Simulation summary

Crystal, Space group, Case, Theory, Remark, Result, experiment
cubic InBTeF4, "F-43m, #216", -, SevenNet-l3i5 (machine-learned potential), without LO-TO splitting, highest-frequency Γ mode without LO–TO splitting 989 cm-1, -
tetragonal AgScSe2, "I41/amd, #141", +2% axial strain in the [110] direction, PBE, -, lattice parameter a 5.510 Å; lattice parameter c 11.97 Å; density 5.680 g/cm^3; mean nearest-neighbor separation 2.717 Å; shortest Sc nearest-neighbour distance 2.699 Å; maximum first-shell Sc–neighbour separation r_max 2.771 Å, "unstrained AgScSe2 (orthorhombic, AgErSe2 type, P212121): density 5.33 g/cm³ (X-ray density)"